DFT results

When sphalerite (SZn) (temperature: 300, bands: hse06, carriers: holes, doping: 19) is calculated with r2SCAN's bands fitted to HSE06's (with spin-orbit coupling), the input bandgap (HSE06+SOC) is 3.35 eV. We ran r2SCAN's bands fitted to HSE06's (with spin-orbit coupling) on Be4S5Zn (space group I-4) (temperature: 900, bands: hse06, carriers: holes, doping: 19) and found that its input bandgap (HSE06+SOC) is 4.15 eV.